Calculated properties

Task: estimate the DFT-r2SCAN result for tetragonal NiPtFe<sub>2</sub> [I4/mmm].
Answer: lattice constant a 3.689 Å, lattice constant c 7.400 Å, density 12.05 g/cm³, mean distance to the nearest neighbour 2.608 Å and shortest distance between two atoms 2.608 Å